Computed values

We ran PBEsol ΔSCF on r²SCAN+rVV10 geometries on a surface Hf atom (bonded to 7 O, and to Br of the adsorbate; 2.2 Å below the adsorbate-free surface's top heavy atom; one of 2 alike) beside intact adsorbed SiBr4 on hydroxylated (-111) face of monoclinic-phase HfO2 bearing 2.3 terminal and 2.3 bridging OH groups per square nanometer (adsorbate coverage of 0.76 per nm²) (remark: its lab check passed, but had no case like this; partly dissociated, with a bond stretched by over 18%; at best metastable, as a reacted form is lower; less sure for a transition metal in a compound) and found that its binding energy offset of the hafnium 4f7/2 photoemission peak from the substrate's own peak is 0.12 eV.